{"compound": "PtSn₃O₈", "space_group": "P2/m", "method": "hybrid DFT (HSE06)", "calculated least direct gap [eV]": 2.80}
{"compound": "LuRh₂ (100)/Cu₂WS₄ (001)", "method": "r2SCAN+rVV10 with HSE06 band edges", "remark": "this method failed a lab check: a barrier's change between two metals on one substrate", "electron barrier [eV]": 0.653, "hole barrier [eV]": 1.65}